DFT results

P at the Cu Σ3 (111)[11̄0] symmetric tilt GB (fcc) (1 solute atom per 0.66 nm²) was studied in DFT (PBEsol) (remark: the same calculation in r2SCAN missed its lab check), where its segregation energy at the most stable site, relative to a substitutional site in bulk Cu (negative = favorable segregation) equals -0.03 eV.